Simulation summary

Q: What does r2SCAN + one-dimensional multiphonon theory with HSE06 coupling give for the vacancy-hydrogen pair (V_N–H_i) in beta-silicon nitride in No. 176 (on the N site with 3 Si neighbours at a mean 1.73 Å, net spin 1 μB at charge +1 and 0 μB at charge 0, in a metastable form at charge 0) (remark: one charge is never the lowest (negative U); a lower electronic state was found; from an extrapolated curve; other routes probably dominate; such values missed their lab check badly, and real capture can be far faster)?
A: The σ_n (direct multiphonon, 300 K, q = +1) is 1.3e-23 cm².

Q: What does DD-r2SCAN + one-dimensional multiphonon theory with HSE06 coupling give for the beryllium-magnesium pair (Be_Si–Mg_Si) in 4H-silicon carbide (on the hexagonal site of Si and the hexagonal site of Si, net spin 1 μB at charge -1 and 0 μB at charge -2, in a metastable form at charge -2) (remark: the spin is unsure; from an extrapolated curve; other routes probably dominate; such values missed their lab check badly, and real capture can be far faster)?
A: The direct multiphonon-emission cross section for valence-band hole capture at room temperature, q = -2 is 1.4e-16 cm².

Q: What does r2SCAN + one-dimensional multiphonon theory with HSE06 coupling give for W on Al's site in α-Al2O3 in R-3c (net spin 1 μB at charge +2 and 2 μB at charge +1) (remark: a lower state was found; from an extrapolated curve; such values missed their lab check badly, and real capture can be far faster)?
A: The direct multiphonon-emission cross section for valence-band hole capture at room temperature, q = +1 is 1.3e-21 cm².

Q: What does DD-r2SCAN + one-dimensional multiphonon theory with HSE06 coupling give for N on O's site in hexagonal La2O3 in P-3m1 (net spin 2 μB at charge +3 and 1 μB at charge +2) (remark: one charge is never the lowest (negative U); the host also self-traps holes; such values missed their lab check badly, and real capture can be far faster)?
A: The direct multiphonon-emission cross section for valence-band hole capture at room temperature, q = +2 is 5.2e-19 cm².

Task: estimate the r2SCAN + one-dimensional multiphonon theory with HSE06 coupling result for a nickel dopant on a titanium site in anatase (titanium dioxide) (net spin 0 μB at charge 0 and 1 μB at charge -1) (remark: the same atoms are lower as another defect; other routes probably dominate; such values missed their lab check badly, and real capture can be far faster).
Answer: σ_n (direct multiphonon, 300 K, q = 0) 1.5e-21 cm²

Q: What does HSE06 + one-dimensional multiphonon theory give for rhodium at an interstitial site in gallium arsenide (GaAs) (net spin 1 μB at charge 0 and 0 μB at charge -1) (remark: one vibration describes it poorly; other routes probably dominate; such values missed their lab check badly, and real capture can be far faster)?
A: The σ_n (direct multiphonon, 300 K, q = 0) is 7.1e-23 cm², the σ_n (direct multiphonon, 150 K, q = 0) is 4.8e-23 cm², the σ_n (direct multiphonon, 450 K, q = 0) is 6.9e-23 cm², the C_n (300 K, direct multiphonon capture, defect charge q = 0 before capture) is 3.4e-15 cm³/s and the E_σ for electron capture near 300 K, initial charge state q = 0 is 0.00 eV.

Q: What does DD-r2SCAN + one-dimensional multiphonon theory with HSE06 coupling give for Cu on Zn's site next to a vacancy of Zn in wurtzite ZnO in P63mc (net spin 3 μB at charge 0 and 2 μB at charge -1) (remark: a lower electronic state was found; the carrier changes its orbital on the way; from an extrapolated curve; such values missed their lab check badly, and real capture can be far faster)?
A: The σ_n (direct multiphonon, 300 K, q = 0) is 2.4e-19 cm².

Task: estimate the HSE06 + one-dimensional multiphonon theory result for the tin-vacancy pair (Sn_In–V_O) in cubic indium oxide (on the In site with 6 O neighbours at a mean 2.19 Å, net spin 1 μB at charge +2 and 0 μB at charge +1) (remark: one charge is never the lowest (negative U); the pair isn't bound at some charges; from an extrapolated curve; near or past the s-wave limit, so it only shows fast capture; such values missed their lab check badly, and real capture can be far faster).
Answer: σ_n (direct multiphonon, 300 K, q = +2) 1e-11 cm², σ_n (direct multiphonon, 150 K, q = +2) 2.4e-11 cm², σ_n (direct multiphonon, 450 K, q = +2) 5.7e-12 cm², C_n (300 K, direct multiphonon capture, defect charge q = +2 before capture) 0.00025 cm³/s and E_σ for electron capture near 300 K, initial charge state q = +2 -0.04 eV

Task: estimate the DD-r2SCAN + one-dimensional multiphonon theory with HSE06 coupling result for the scandium-vacancy pair (Sc_Al–V_Al) in aluminum nitride (AlN) (net spin 2 μB at charge +1 and 3 μB at charge 0, in a metastable form at charge 0) (remark: the spin is unsure; may be a broken-symmetry spin state; the pair isn't bound at some charges; the carrier changes its orbital on the way; such values missed their lab check badly, and real capture can be far faster).
Answer: direct multiphonon-emission cross section for valence-band hole capture at room temperature, q = 0 1.7e-17 cm²

Q: What does DD-r2SCAN + one-dimensional multiphonon theory with HSE06 coupling give for a nitrogen dopant on an oxygen site in ferroelectric orthorhombic hafnium oxide (on the O site with 3 Hf neighbours at a mean 2.10 Å, net spin 0 μB at charge +3 and 1 μB at charge +2) (remark: it has rearranged away from the named sites; a lower electronic state was found; the carrier changes its orbital on the way; one vibration describes it poorly; from an extrapolated curve; near or past the s-wave limit, so it only shows fast capture; such values missed their lab check badly, and real capture can be far faster)?
A: The σ_n (direct multiphonon, 300 K, q = +3) is 2.6e-13 cm².

Task: estimate the r2SCAN + one-dimensional multiphonon theory with HSE06 coupling result for Zn on Ga's site in beta-Ga2O3 in C2/m (on the Ga site with 4 O neighbours at a mean 1.84 Å, net spin 2 μB at charge +1 and 1 μB at charge 0, in a metastable form at charge 0) (remark: one charge would lose its carrier to a band; the host also self-traps holes; from an extrapolated curve; such values missed their lab check badly, and real capture can be far faster).
Answer: direct multiphonon-emission cross section for valence-band hole capture at room temperature, q = 0 3.6e-18 cm²

Task: estimate the HSE06 + one-dimensional multiphonon theory result for the calcium-vacancy pair (Ca_Ga–V_Ga) in gallium nitride (GaN) (net spin 0 μB at charge 0 and 1 μB at charge -1) (remark: from an extrapolated curve; other routes probably dominate; such values missed their lab check badly, and real capture can be far faster).
Answer: direct multiphonon-emission cross section for valence-band hole capture at room temperature, q = -1 2.6e-16 cm², direct multiphonon-emission cross section for valence-band hole capture at 150 K, q = -1 2.1e-16 cm², direct multiphonon-emission cross section for valence-band hole capture at 450 K, q = -1 3.8e-16 cm², nonradiative hole capture coefficient at room temperature, direct multiphonon emission, for a centre initially in charge state -1 2.6e-09 cm³/s and apparent activation energy E_σ for hole capture at charge -1, from the cross-section near 300 K 0.02 eV

Q: What does HISS + one-dimensional multiphonon theory with HSE06 coupling give for a scandium dopant on a tin site in cassiterite (tin dioxide) (net spin 2 μB at charge +1 and 1 μB at charge 0) (remark: such values missed their lab check badly, and real capture can be far faster)?
A: The direct multiphonon-emission cross section for valence-band hole capture at room temperature, q = 0 is 6.4e-15 cm².

Task: estimate the HSE06 + one-dimensional multiphonon theory result for Au on Si's site next to interstitial C in diamond cubic Si in Fd-3m (net spin 1 μB at charge 0 and 0 μB at charge -1) (remark: the spin is unsure; the same atoms are lower as another defect; may be a broken-symmetry spin state; from an extrapolated curve; other routes probably dominate; such values missed their lab check badly, and real capture can be far faster).
Answer: σ_n (direct multiphonon, 300 K, q = 0) 1.7e-22 cm², σ_n (direct multiphonon, 450 K, q = 0) 4.8e-21 cm², C_n (300 K, direct multiphonon capture, defect charge q = 0 before capture) 3.6e-15 cm³/s and E_σ for electron capture near 300 K, initial charge state q = 0 0.21 eV

Q: What does HSE06 + one-dimensional multiphonon theory give for N on B's site in BN in F-43m (net spin 1 μB at charge +1 and 0 μB at charge 0) (remark: from an extrapolated curve; depends on where the coupling is taken; such values missed their lab check badly, and real capture can be far faster)?
A: The direct multiphonon-emission cross section for valence-band hole capture at room temperature, q = 0 is 6e-22 cm², the direct multiphonon-emission cross section for valence-band hole capture at 150 K, q = 0 is 5.6e-22 cm², the direct multiphonon-emission cross section for valence-band hole capture at 450 K, q = 0 is 1.1e-21 cm², the nonradiative hole capture coefficient at room temperature, direct multiphonon emission, for a centre initially in charge state 0 is 6.9e-15 cm³/s and the apparent activation energy E_σ for hole capture at charge 0, from the cross-section near 300 K is 0.02 eV.